| Formula | Symmetry | Theory | Result |
|---|---|---|---|
| Al2Mn4SiV5 | P-3m1, no. 164 | DFT (r2SCAN) | magnetization M 0.76 μB per atom |
| InSbSn3 | C2/m, no. 12 | HSE06 with spin-orbit coupling | E_inv (HSE06, negative for inverted bands) -0.53 eV |
| As2O7Zn2 | C2/m, no. 12 | DFT (r2SCAN) | K_0 122 GPa |
| B3NO6 | P1, no. 1 | DFT (r2SCAN) | formation energy from the elements -1.88 eV/atom |
| Co4GeSi3 | R3, no. 146 | DFT (r2SCAN) | K_0 228 GPa |
| Ga2O3Ta | P-1, no. 2 | DFT (r2SCAN) | volume per atom 14.6 A^3/atom |
| C14H6N6Se | P1, no. 1 | r2SCAN+D4 | K_0 16 GPa |
| BrF5Nb2O2 | P-1, no. 2 | rev-vdW-DF2 | magnetization M 0.00 μB per atom |
| B4Sc3Si(10-11) | P-6m2, no. 187 | DFT (r2SCAN) | surface formation energy 2.14 J/m^2 |
| Al2Ni4O7 | P-3m1, no. 164 | r2SCAN+U+rVV10 | theoretical density 5.29 g/cm3; signed distance to the hull of all other phases (positive above) 99 meV/atom |
| LaNiInRuO6 | P21/c | r2SCAN+U | volume per atom 12.4 A^3/atom |
| Co10N3Ni2Pd4 | I4/mmm, no. 139 | DFT (r2SCAN) | max. atomic moment 1.99 Bohr magnetons; volume magnetization μ_0M 1.16 T; spin polarization ratio at the Fermi energy (absolute value) 88 %; magnetic energy difference ΔE = E_other − E_FM (lowest-energy other order) 67 meV per magnetic atom |